amorphous 4:2:3 indium-gallium-zinc oxide, O atom (bonded to 2 In and 2 Zn; 3.68 Å from the defect) at interstitial H (charge -1; as H on metal; nearest metals Ga at 1.8 Å, In at 1.8 Å, Zn at 2.5 Å, In at 2.8 Å and Ga at 2.8 Å) by HSE06 on r2SCAN geometries (remark: such values missed their lab check; a learned potential made the glass; usually not the lowest form at this charge) => ¹⁷O quadrupolar coupling constant C_Q 2.40 MHz
polar Pca2_1 Hf$_{0.5}$Zr$_{0.5}$O$_2$(001) slab between the (110) faces of two tungsten electrodes shorted together, 8 cation planes thick, ordered alloy, bcc W strained to fit the film, abrupt single-domain model, polarization counted from cubic fluorite, polarized from bottom to top, with one O moved from the film's outermost layer into the electrode at the bottom interface, one per 79 Å², neutral cell by r2SCAN+rVV10 (remark: not checked against measurements; the moved atom left the layer that it was put in) => relaxed vacancy–Zr nearest-neighbor distance 2.56 angstrom, relaxed vacancy–W nearest-neighbor distance 1.98 angstrom, relaxed vacancy–O nearest-neighbor distance 2.48 angstrom, relaxed vacancy–Hf nearest-neighbor distance 2.17 angstrom, distance from the moved O to the nearest W (after relaxation) 1.95 Å, distance from the moved O to the nearest O (after relaxation) 2.32 Å
gas-phase electron-impact dissociative ionization e + OsO$_3$F$_2$ → OsO$_3$F⁺ + F + 2e by ωB97M-V//ωB97X-D3(BJ) (remark: not checked against measurements) => minimum energy thermochemically required for the reaction at 0 K 12.59 eV
amorphous InGaZnO4, O atom (bonded to 1 Ga and 3 Zn; 3.77 Å from the defect) at interstitial H (charge -1; as H on metal; nearest metals In at 1.8 Å, Zn at 2.0 Å, In at 2.2 Å, In at 2.7 Å and Zn at 2.8 Å) by LAK on r2SCAN geometries (remark: such values missed their lab check; a learned potential made the glass; usually not the lowest form at this charge) => ¹⁷O quadrupolar coupling constant C_Q -1.49 MHz
fluorinated β-Ga2O3(010), with 11.6 F per nm², ligand transfer F* + TiCl4 → Cl* + TiFCl3, which hands Cl to a top Ga atom (originally bonded to 3 F and 2 O; already with 1 Cl in place of as many F), 1.37 nm² cell by ωB97M-V//r2SCAN+rVV10 (remark: r2SCAN+rVV10 missed its lab check on barriers; a higher saddle may lie on the way; a lower path may exist; the ligand ends on another atom; the surface is metastable, as it has a lower form) => largest cumulative energy rise from any state to a later one on the reaction and desorption pathway 0.84 eV
amorphous gallium-zinc oxide (1:2 Ga:Zn), O atom (bonded to 2 Ga and 1 Zn; 2.52 Å from the defect) at interstitial H (charge +1; as a hydroxyl; nearest metals Ga at 2.4 Å, Zn at 2.5 Å, Zn at 2.6 Å, Ga at 2.8 Å and Zn at 3.1 Å) by HSE06 on r2SCAN geometries (remark: such values missed their lab check; a learned potential made the glass) => ¹⁷O quadrupolar coupling constant C_Q -4.66 MHz
gas-phase reaction Al(CH3CH(CH3)O)(CH3)2 + Si(OH)3(Si(OH)3) → Al(Si(OH)3)(CH3)2 + Si(OH)3(OCH(CH3)2), second reactant: a molecular model of an oxygen vacancy, which is an Si-Si bond; surface modeled: silica by transition-state theory with Eckart tunneling on ωB97M-V//ωB97X-D3(BJ) (remark: not checked against measurements; the pair has a much lower bound form, so the molecule may stay on the site instead; another of the model's groups binds in the highest saddle, which may lie too low; overstated, as the saddle lies below the reactants) => log10 of the ratio of reaction rate to collision rate at 100 °C in the high-pressure limit -4.1, log10 of the ratio of reaction rate to collision rate at 200 °C in the high-pressure limit -5.0, log10 of the ratio of reaction rate to collision rate at 300 °C in the high-pressure limit -5.6, log10 of the ratio of reaction rate to collision rate at 400 °C in the high-pressure limit -6.0
gaseous CH3CHO by PBE0-D3(BJ) => dipole moment μ 2.86 D, highest occupied molecular orbital (HOMO) level -7.52 eV, theoretical ΔE$_{HOMO}$-LUMO 6.77 eV, ZPVE 145.8 kJ/mol, standard-state entropy at 298 K 262 J/(mol K)
splitting of CH$_3$C(CH)(O)O* into co-products CH$_3$C(O)O* and CH* on the (10-11) face of ruthenium by RPBE//rev-vdW-DF2 => barrier height from the adsorbed reactant to the transition state 0.23 eV
amorphous SiO$_2$ with 4.1 OH per 100 Å² of surface, reaction Ru(tmm)(CO)3 → Ru(tmm)(CO)2* + CO (Ru(tmm)(CO)3 = tricarbonyl(trimethylenemethane)ruthenium) at a full inhibitor layer of trimethoxy(propyl)silane (bound by Si(nPr)(OMe)3 + H* → SiC5H13O2* + CH4O; 2.8 per nm²), slab cell with a surface area of 1.45 nm² by ωB97M-V//r2SCAN+rVV10 (remark: not checked against measurements; a structure isn't fully relaxed; from a constrained structure, not a true saddle; one patch of a glass that a learned potential made; the slab has a lower form) => E$_{TS}$ − E(separated reactants) 5.87 eV, reaction barrier from the adsorbed state 6.38 eV, shift of the transition-state energy by the inhibitor, inhibited less uninhibited surface, each at its best site 5.03 eV
the first transition state in the aqueous cleavage of the Si-As bond of SiH2(OH)-AsH2 (a cluster model of arsenic-doped silicon) by water, 3 further explicit waters, in pure water, direct path with no adduct; at this point: Si-O forms, Si-As breaks and H transfer by B3LYP-D4/C-PCM => Si-As bond distance (bond to the leaving group) 3.259 angstrom, magnitude of the imaginary frequency ν‡ 76 cm⁻¹, interatomic distance r(Si-O) for the developing bond 1.700 angstrom, ∠(incoming group···central atom–leaving group) 178 °
InAs in F-43m, intrinsic stacking fault on (111), with 2×10²⁰ free electrons per cm³ by r²SCAN (remark: not checked against measurements) => fault energy per unit area 31.5 mJ/m²